Computed values

reaction Si(CH3)2(OC(CF3)(CHC(CF3)(O)))* → hfac* + Si(CH3)2* on Ru(0001), hfac: hexafluoroacetylacetonate
functional: harmonic transition-state theory on rev-vdW-DF2
remark: this method missed its lab check on barriers
log10 of the forward rate constant in s⁻¹ (200 °C): 8.9
log10 of the forward rate constant in s⁻¹ (300 °C): 9.7
log10 of the forward rate constant in s⁻¹ (400 °C): 10.2
log10 of the backward rate constant in s⁻¹ (300 °C, per site at unit coverages): 9.3